DFT results

According to hybrid DFT (HSE06), In<sub>5</sub>AlP<sub>4</sub>As<sub>2</sub> (P3m1) (remark: without LO-TO splitting) has a highest-frequency Γ mode without LO–TO splitting of 431 cm^-1. At the DFT (r2SCAN) level, the lithium potassium bismuth chloride LiK<sub>2</sub>BiCl<sub>6</sub> (R3) shows a lowest q = 0 optical phonon frequency ν<sub>opt</sub> (minus sign if imaginary) of 13.38 cm^-1. According to PET-OMat-S (machine-learned potential), the cesium aluminum telluride CsAlTe<sub>2</sub> (C2/c) has an E<sub>form</sub> of -0.86 eV/atom. At the r2SCAN+D3(BJ) level, the magnesium yttrium tin oxide MgY<sub>2</sub>SnO<sub>6</sub> (R-3) shows a computed VBM–CBM gap of 4.97 eV.